| Crystal | Theory | Remark | log10(kf/s⁻¹) at 200 °C, per site at unit coverages | log10(kf/s⁻¹) at 300 °C, per site at unit coverages | log10(kf/s⁻¹) at 400 °C, per site at unit coverages | log10 of the site-normalized backward rate constant in s⁻¹ at unit coverages, 300 °C |
|---|---|---|---|---|---|---|
| the reaction Ti(N(CH3)2)* + H* → Ti* + HN(CH3)2* on Si-terminated C54-TiSi2(111) | harmonic transition-state theory on RPBE//rev-vdW-DF2 | only an estimate, as no saddle converged | 1.2 | 3.3 | 4.7 | 11.2 |